First-principles data

1. ZrWO₅ (space group I4mm): PET-OMAD-S (machine-learned potential) (remark: without LO-TO splitting) highest Γ-point phonon frequency 1003 cm⁻¹
2. AlB₃As₄ (space group Imm2), at 3 GPa: r2SCAN+D3(BJ) lattice parameter along the a axis 3.480 Å, length of lattice vector b 24.33 Å, length of lattice vector c 5.774 Å, crystal density 4.880 g/cm³, average nearest-neighbor distance 2.067 Å, min. As–1NN distance 1.894 Å
3. YSc₄InN₆ (space group Cm), +2% biaxial strain in the (100) plane: LAK calculated energy gap 1.04 eV
4. SbNbO4 (space group Pnna): DFT (r2SCAN) crystal density 5.583 g/cm³, average nearest-neighbor distance 1.932 Å, lattice parameter along the a axis 5.584 Å, length of lattice vector b 11.89 Å, length of lattice vector c 4.994 Å, closest interatomic contact involving niobium 1.846 Å [experiment: SbNbO4 (stibiocolumbite, Pna21): density 5.68 g/cm³ (calculated from unit cell, X-ray)]